Ir5Mg2GeB2 in #127, DFT-r2SCAN optimised crystal structure; LAK + Boltzmann transport with a constant mean free path (remark: not checked against measurements); transverse orbital magnetoresistance Δρ/ρ (averaged over three axes, with field times mean free path at 100 T nm): 3.6 %; transverse orbital magnetoresistance Δρ/ρ (averaged over three axes, with field times mean free path at 1000 T nm): 84 %; longitudinal orbital magnetoresistance Δρ/ρ (averaged over three axes, with field times mean free path at 100 T nm): 2.4 %; longitudinal orbital magnetoresistance Δρ/ρ (averaged over three axes, with field times mean free path at 1000 T nm): 45 %
antipolar orthorhombic Pbca Hf0.5Zr0.5O2 with a germanium cation fraction of 6.25%, 0 GPa, Hf15Zr15Ge2O64 quasirandom supercell, single configuration; DFT-r2SCAN (remark: not checked against measurements); energy relative to the polar Pca21 phase: 16.6 meV per formula unit